We ran PBEsol + Landauer transport on the fcc Cu(111) / 7 atomic planes of N-terminated rock-salt TiN(111) / hcp Ru(0001) junction (written from the bottom layer up, lattice-matched with 13:9:12 surface cells, strains up to 2.5%, close-packed rows misoriented by 14° at the lower interface and 30° at the upper) (remark: the same calculation in r2SCAN missed its lab check on sharp joins of pure metals; an idealized interface) and found that its ASR (area-specific resistance) is 2.75 fΩ m², its average probability that an electron coming from the lower Cu is reflected is 74.2 %, its average electron reflection coefficient, incident from the top Ru is 83.3 % and its Landauer conductance per unit area is 0.2867 ×10¹⁵ S/m².